First-principles data

[DFT (r2SCAN)] SbB₃O₆(11-1) surface (space group C2): surface energy γ = 0.7 J m⁻²
[r2SCAN+rVV10] K₂Sn₂Se₅(13-2) surface (space group C2/c): surface energy γ = 0.3 J m⁻²
[DFT (r2SCAN)] Y₄BSe₃(01-12) surface (space group R-3m): surface energy γ = 0.8 J m⁻²
[DFT (r2SCAN)] SrLaNiRuO₆(31-1) surface (space group Cm): surface energy γ = 1.4 J m⁻²
[DFT (r2SCAN)] BaPtZn (space group P63/mmc), (10-12) surface: surface energy γ = 0.6 J m⁻²
[DFT (r2SCAN)] Cu2BeSnTe4 (space group I-4), (101) surface: surface energy γ = 0.4 J m⁻²
[DFT (r2SCAN)] CoNiSi(001) surface (space group Pnma): surface energy γ = 2.2 J m⁻²
[DFT (r2SCAN)] Ga₂SnS(102) surface (space group I-42d): surface energy γ = 0.6 J m⁻²